| Formula | Symmetry | Method | Remark | Result |
|---|---|---|---|---|
| MgZnSi2SbP3 | P1 | N12 | - | hole mass (harmonic mean over directions) 0.290 m_e; energy of mixing from MgZnSi2P4 and MgZnSi2Sb4 in the I-4 structure 38.26 meV/atom |
| CdNb<sub>2</sub>O<sub>6</sub> | C2/m | WC | - | hole mass (harmonic mean over directions) 1.216 m_e |
| ordered Ga<sub>0.5</sub>Al<sub>0.5</sub>P<sub>0.25</sub>Sb<sub>0.75</sub> | Fmm2 | MS1 | - | hole mass (harmonic mean over directions) 0.169 m_e |
| RuAs<sub>4</sub> | P-1 | r2SCAN | - | hole mass (harmonic mean over directions) 0.466 m_e; highest zone-centre vibration of the computed cell 297.3 cm⁻¹ |
| ordered Hg<sub>0.5</sub>Zn<sub>0.5</sub>S | Pmn2<sub>1</sub> | r2SCAN | doubtful | hole mass (harmonic mean over directions) 0.310 m_e |
| Mg4SnS3Se2 | Imm2 | r2SCAN | - | hole mass (harmonic mean over directions) 0.265 m_e; shear modulus (Hill average) 40.83 GPa; Young's modulus (Hill average) 102.0 GPa; Poisson's ratio (Hill average) 0.249; longitudinal speed of sound in a polycrystal 5.640 km/s |
| Na<sub>3</sub>Br<sub>2</sub>Cl | Cmcm | PBEsol | - | hole mass (harmonic mean over directions) 1.238 m_e; shear modulus (Hill average) 12.19 GPa; Young's modulus (Hill average) 30.99 GPa; Poisson's ratio (Hill average) 0.271; longitudinal speed of sound in a polycrystal 3.624 km/s |
| MgLaNO | Pmc2<sub>1</sub> | PBEsol | doubtful | hole mass (harmonic mean over directions) 1.133 m_e |
| YInSe<sub>2</sub>S | Cc | r2SCAN | - | hole mass (harmonic mean over directions) 0.558 m_e; highest zone-centre vibration of the computed cell 306.2 cm⁻¹; energy of mixing from YInSe3 and YInS3 in the R3c structure 1.494 meV/atom |
| K2AlTlTe4 | I-42m | r²SCAN+D3(BJ) | - | hole mass (harmonic mean over directions) 0.659 m_e; energy of mixing from KTlTe2 and KAlTe2 in the I4/mcm structure 7.608 meV/atom |
| ZrTi3N4O2 | Cm | PBEsol | - | hole mass (harmonic mean over directions) 0.351 m_e; shear modulus (Hill average) 95.96 GPa; Young's modulus (Hill average) 245.1 GPa; highest zone-centre vibration of the computed cell 701.8 cm⁻¹; Poisson's ratio (Hill average) 0.277; longitudinal speed of sound in a polycrystal 8.122 km/s |
| ordered YAgSe<sub>1.5</sub>S<sub>0.5</sub> | Cm | MVS | - | hole mass (harmonic mean over directions) 0.750 m_e |
| Sr<sub>3</sub>SSe<sub>2</sub> | P-3m1 | vdW-DF3-opt2 | - | hole mass (harmonic mean over directions) 0.479 m_e |
| KTlS<sub>2</sub> | P-6m2 | PBEsol | - | hole mass (harmonic mean over directions) 1.245 m_e; shear modulus (Hill average) 8.69 GPa; Young's modulus (Hill average) 23.10 GPa; elastic constant C11 45.86 GPa; elastic constant C12 35.61 GPa |
| Sr<sub>5</sub>Sb<sub>2</sub>OTe | P4/mmm | PBEsol | - | hole mass (harmonic mean over directions) 0.213 m_e; shear modulus (Hill average) 25.47 GPa; Young's modulus (Hill average) 63.36 GPa; elastic constant C11 85.34 GPa; elastic constant C12 21.65 GPa |
| GaAl4As3P2 | R3m | PBEsol | - | hole mass (harmonic mean over directions) 0.261 m_e; shear modulus (Hill average) 42.73 GPa; Young's modulus (Hill average) 108.2 GPa; elastic constant C11 141.8 GPa; elastic constant C12 48.43 GPa |
| Mg7S3Te4 | Imm2 | BLYP | - | hole mass (harmonic mean over directions) 0.511 m_e |
| AgCd<sub>2</sub>AlSe<sub>4</sub> | I-42m | PBEsol | - | hole mass (harmonic mean over directions) 0.279 m_e; shear modulus (Hill average) 16.83 GPa; Young's modulus (Hill average) 45.92 GPa; elastic constant C11 71.31 GPa; elastic constant C12 49.77 GPa |
| LiGeP | R3m | OFR2 | - | hole mass (harmonic mean over directions) 0.472 m_e |
| AgC<sub>2</sub>N<sub>3</sub> | Cmcm | MS1 | doubtful | hole mass (harmonic mean over directions) 1.094 m_e |
| KLu2NbO6 | R3 | r²SCAN+D3(BJ)-ATM | doubtful | hole mass (harmonic mean over directions) 2.576 m_e |
| Au<sub>3</sub>N | Pm-3m | SCAN | - | hole mass (harmonic mean over directions) 0.191 m_e |
| Pb2Cd2SSe3 | R3m | TASK | - | hole mass (harmonic mean over directions) 0.478 m_e |
| CsLiSO<sub>4</sub> | F-43m | PBEsol | doubtful | hole mass (harmonic mean over directions) 2.789 m_e |